DFT results

[PBEsol on HSE06 geometries] anatase titanium dioxide, (F(O) + N(O)) complex, charge +1, spin 1/2, about Cs symmetry, nucleus: Ti with 4 O at 1.85 to 1.93 Å, 1 N at 2.00 Å and 1 F at 2.26 Å, 2.0 Å from the atom with the most spin (remark: this charge is never the stable one): isotropic hyperfine parameter a for ⁴⁷Ti = 3.76 MHz, axial component of the ⁴⁷Ti hyperfine tensor, (A∥ − a_iso)/2 = 0.24 MHz, quadrupole coupling constant eQV_zz/h for titanium-47 = 34.9 MHz, net spin within the atom's Voronoi cell = -0.018 electrons
[DD-PBE0 on HSE06 geometries] ferroelectric orthorhombic hafnium oxide, (Ti(Hf) + Hᵢ) complex, charge +2, spin 1/2, about C1 symmetry, nucleus: Ti with 7 O at 1.89 to 2.43 Å and 1 H at 2.33 Å, part of the defect, 2.07 Å from the atom with the most spin (remark: transition-metal guests' couplings missed their lab check; much of the isotropic part may be the PAW potential's error; the electron may be partly the host's own; the orbital term is left out, and may be large): isotropic hyperfine parameter a for ⁴⁷Ti = 4.50 MHz
[HSE06] antiferrodistortive strontium titanate, Tc(Ti) center, charge +2, spin 1/2, about C1 symmetry, nucleus: Ti with 6 O at 1.89 to 2.01 Å, 3.94 Å from the atom with the most spin (remark: hardly checked against measurements for such a metal; some of the distortion may be the host's own): isotropic hyperfine parameter a for ⁴⁷Ti = 0.87 MHz, axial component of the ⁴⁷Ti hyperfine tensor, (A∥ − a_iso)/2 = 0.07 MHz
[DD-PBE0 on HSE06 geometries] cubic gallium phosphide, Ti(Ga) center, charge -1, spin 1, about Td symmetry, nucleus: Ti with 4 P at 2.45 Å, part of the defect and with the most spin (remark: transition-metal guests' couplings missed their lab check; much of the isotropic part may be the PAW potential's error; the orbital term is left out, and may be large): isotropic hyperfine parameter a for ⁴⁷Ti = 18.1 MHz